Q: What does DFT (r2SCAN) give for CGe2Si3 (P3m1)?
A: The cell length a is 3.654 Å and the unit-cell edge length c is 9.061 Å.

Q: What does DFT (r2SCAN) give for a boron atom occupying a carbon lattice site (next to 2 Ta and 4 Ti) in C4TaTi3 (Pm-3m) (1 in 16)?
A: The cell length a is 4.375 Å, the doped-site bond distance d_avg, averaged over the 6 nearest neighbours is 2.214 Å and the lattice volume change on a per-atom basis is 0.647 %.

Task: estimate the DFT (r2SCAN) result for Ge5Si2Sn (Pmm2).
Answer: cell length a 4.048 Å, lattice parameter b 8.089 Å and unit-cell edge length c 5.729 Å

Q: What does DFT-PBEsol give for Co3Cu5Ni2 (P3m1)?
A: The cell length a is 2.479 Å and the unit-cell edge length c is 20.39 Å.